{"compound": "N2/Ru(0001) with 1.9 EtCp nm⁻² preadsorbed", "system": "slab area 1.59 × 10⁻¹⁴ cm² per cell", "method": "rev-vdW-DF2", "d(N_ads–Ru_surf), shortest [angstrom]": 1.93, "intramolecular N–N bond length of the adsorbed species [angstrom]": 1.13}
{"compound": "SiMe2(NMe2)2 adsorbed on bare RuAl(110)", "system": "coverage 1.00 per nm², intact", "method": "r2SCAN+rVV10", "length of the shortest adsorbate-to-surface N-Ru bond [angstrom]": 2.35, "largest adsorption-induced change in Si-N bond length [angstrom]": 0.083, "largest adsorption-induced change in C-N bond length [angstrom]": 0.044, "largest adsorption-induced change in Si-C bond length [angstrom]": 0.012}